LAK ΔSCF on r²SCAN geometries run on a-InGaZnO4 (low density, 5.24 g/cc), Ga atom (neighbours O at 1.80, 1.84, 1.86 and 1.88 Å; nearest metal Zn at 3.15 Å; 2.41 Å from the defect) at interstitial H (charge +1; as a hydroxyl; nearest metals Ga at 2.4 Å, In at 2.6 Å, Zn at 3.2 Å, Zn at 3.4 Å and Ga at 3.8 Å) (remark: not checked against measurements; a learned potential made the glass; the structure isn't a minimum in HSE06; without the cell's charged background, about 0.2 eV higher per unit of positive charge) finished: core-electron binding energy shift ΔCEBE of Ga 2p from the Ga mean in the defect-free film = 0.34 eV
r²SCAN on r²SCAN+rVV10 geometries run on alpha-quartz SiO2(0001) bearing 9.7 geminal silanol groups per square nanometer, Zr atom (in C8H25N4Zr; bonded to 4 N, and to O of the surface) of reacted Zr(NMe2)4 (turned into C8H25N4Zr (with H from the slab, on O)), at a coverage of 0.70/nm² (remark: other products may be lower) finished: Bader effective charge of zirconium in the ground state = 2.41 e, Bader charge on core-ionised Zr, counting the hole's positive charge = 2.33 e, adsorbate's uptake of Bader electrons in response to core ionisation (overstates the charge transfer) = 0.14